Calculated properties

Within PBEsol, the neutral v_O defect (site 1 of 2) in GaPtMg₂O₆ (R3) (pure-element reservoirs, 40-atom supercell) is found to have a formation energy of 2.49 eV.
The neutral v_Pt defect (10-fold site) in BiInPt₅ (P4/mmm) (pure-element reservoirs, 28-atom supercell) was studied in optB88-vdW (remark: doubtful: it includes the strain energy of another functional's geometry), where its formation energy equals 0.44 eV.